Computed values

1. zinc-blende GeSi, lithium substitutional on germanium: r2SCAN with HSE06 band edges (remark: not converged with the cell's size; a charge may not be stable; such peaks were too low in GaN) PL band maximum ħω_max for radiative capture of a VBM hole in charge state -2 0.76 eV
2. gaseous CH3CH2NHCH3: PBE0-D3(BJ) shortest C–H bond 1.090 angstrom, length of the longest C-H bond 1.10 angstrom, C-C distance 1.51 Å, distance between bonded C and N atoms 1.45 angstrom, distance between bonded N and H atoms 1.01 angstrom